First-principles data

formula  symmetry  theory  hole effective mass mh* harmonically averaged over directions [m_e]
Mg6S3Se2Te  P3m1  PBEsol  0.474